crystal; space group; theory; remark; enthalpy of formation [eV/atom]
Ba2AuN; R-3m; DFT-LDA; doubtful: it includes the strain energy of another functional's geometry; -0.7
Ca2IrZnC; P4/mmm; hybrid DFT (HSE06); -; -0.3
TaTiCN; P-6m2; DFT (r2SCAN); -; -0.9
AgCr4NiS8; F-43m; OFR2; doubtful: it includes the strain energy of another functional's geometry; -0.7
NaCuGaBO4; I-4; DFT (PBEsol); -; -1.7
Pb3STe2; P-3m1; PET-OMat-S (machine-learned potential); -; -0.4
ordered Cd0.2Mg0.8O; I-4m2; hybrid DFT (HSE06); -; -2.3
InScCu4; F-43m; MACE-MPA-0 (machine-learned potential); -; -0.3
SnMoS4; Cm; optB88-vdW; -; -0.5
Ba2TiSnO6; Fm-3m; hybrid DFT (HSE06); -; -2.7
HfNi2Si2; I4/mmm; hybrid DFT (HSE06); -; -0.8
ordered HgSe0.4Te0.6; R3m; r2SCAN+D3(BJ); doubtful: it includes the strain energy of another functional's geometry; -0.2